At the HSE06 level, GaIn2SeTe2 [P-3m1] (+1.5% biaxial strain in the (11-20) plane) shows a mean atomic volume of 27.1 Å^3/atom.
At the MACE-MPA-0+D3(BJ) (machine-learned potential) level, LuNO2Ti [I2_12_12_1] shows a mean atomic volume of 11.3 Å^3/atom.
According to r2SCAN, Ga7N4P2Sb [R3m] has a mean atomic volume of 16.2 Å^3/atom.
According to r2SCAN, AuBa2Cu [P6_3/mmc] (+1.5% uniaxial strain along [1-100]) has a mean atomic volume of 38.5 Å^3/atom.
According to r²SCAN-L, CaSe4Sn3 [Cmmm] has a mean atomic volume of 27.4 Å^3/atom.
According to r2SCAN, stannite CuInS4Zn2 [I-42m] has a mean atomic volume of 20.4 Å^3/atom.
According to PBEsol, TaRuPtNi [Pmmm] has a mean atomic volume of 13.9 Å^3/atom.
According to HISS, CGe3HfSi2Sn [Cm] has a mean atomic volume of 19.9 Å^3/atom.
According to HSE06, Cd4ZnSe2Te3 [R3m] has a mean atomic volume of 31.5 Å^3/atom.
According to BLYP, CsI4In2Tl [P2/m] has a mean atomic volume of 53.3 Å^3/atom.
According to PBEsol, Ti4TaV3Mn2 [Amm2] (+3% uniaxial strain along [100]) has a mean atomic volume of 14.2 Å^3/atom.
At the PBEsol level, Ag7P [Fm-3m] shows a mean atomic volume of 16.5 Å^3/atom.